r2SCAN gives Sr5Co2N4 in P4/ncc, tetragonal a gravimetric heat capacity at constant volume (298 K) of 0.392 J g⁻¹ K⁻¹.
r2SCAN+rVV10 predicts that Sr2SnS4 in Ama2, orthorhombic has a gravimetric heat capacity at constant volume (298 K) of 0.383 J g⁻¹ K⁻¹.
r2SCAN+rVV10 gives CuCN2 in Cmcm a gravimetric heat capacity at constant volume (298 K) of 0.645 J g⁻¹ K⁻¹.
r2SCAN+U predicts that KLiMnO2 in C2/m has a gravimetric heat capacity at constant volume (298 K) of 0.769 J g⁻¹ K⁻¹.
r2SCAN gives Gd2SCl4 in C2/c, monoclinic a gravimetric heat capacity at constant volume (298 K) of 0.337 J g⁻¹ K⁻¹.
r2SCAN+rVV10 gives Mn2SnSe4 in Pnma, orthorhombic a gravimetric heat capacity at constant volume (298 K) of 0.307 J g⁻¹ K⁻¹.
r2SCAN+U predicts that CaZnCoF6 in P-31c has a gravimetric heat capacity at constant volume (298 K) of 0.698 J g⁻¹ K⁻¹.
r2SCAN+rVV10 predicts that Bi2CuF12 in P-1, triclinic has a gravimetric heat capacity at constant volume (298 K) of 0.445 J g⁻¹ K⁻¹.
r2SCAN predicts that Sr3Y(BO3)3 in R-3 has a gravimetric heat capacity at constant volume (298 K) of 0.518 J g⁻¹ K⁻¹.
r2SCAN+U predicts that calcium-ferrite-type CaCr2O4 has a gravimetric heat capacity at constant volume (298 K) of 0.618 J g⁻¹ K⁻¹.
r2SCAN predicts that BiMnS2Cl in Pnma, orthorhombic has a gravimetric heat capacity at constant volume (298 K) of 0.323 J g⁻¹ K⁻¹.
r2SCAN predicts that Ba2Ag2TeSeF2 in P4mm, tetragonal has a gravimetric heat capacity at constant volume (298 K) of 0.262 J g⁻¹ K⁻¹.